First-principles data

When the gas-phase dissociative ionization e⁻ + Mo(PhEt) → Mo⁺ + PhEt + 2 e⁻ (PhEt: ethylbenzene) is calculated with PBE0-D3(BJ)//ωB97X-D3(BJ) (remark: not checked against measurements), the thermochemical threshold energy at 0 K is 8.19 eV.

We ran HSE06 on r2SCAN geometries on a Ga atom (bonded to 4 O at 1.83 to 1.88 Å) (the higher in coupling of 2 such) in amorphous indium gallium zinc oxide with an atomic ratio of In:Ga:Zn = 1:2:1 (defect-free quenched configuration #2) (remark: such values missed their lab check; a learned potential made the glass) and found that its quadrupole coupling C_Q of ⁷¹Ga is 11.8 MHz.

When the gas-phase reaction SiMe3(NEt2) + NH3 → SiMe2(NH2)(NEt2) + CH4 is calculated with transition-state theory on PBE0-D3(BJ) (remark: not checked against measurements; the barrier from the reactants' complex may be much higher), the log10 of the rate per molecule in s⁻¹ under 100 Pa of the co-reactant (200 °C) is -21.0, the log10 of the rate per molecule in s⁻¹ under 100 Pa of the co-reactant (300 °C) is -17.0 and the log10 of the rate per molecule in s⁻¹ under 100 Pa of the co-reactant (400 °C) is -14.2.

We ran optB88-vdW//r2SCAN+rVV10 on the reaction [C6H5S]* + Hf(NMe2)4 → NMe2* + [C6H5S]Hf(NMe2)3 (Hf(NMe2)4 = tetrakis(dimethylamido)hafnium) at a full inhibitor layer of benzenethiol (bound by PhSH + OH* → C6H5S* + H2O; 4.2 per nm²), less one molecule per cell, on amorphous HfO2 with 6.7 OH per nm² (1.19 nm² cell) (remark: not checked against measurements; from a constrained structure, not a true saddle; one patch of a glass that a learned potential made; the true top may be higher) and found that its transition-state energy (relative to the separated reactants) is -0.91 eV and its activation barrier (from the adsorbed state) is 0.24 eV.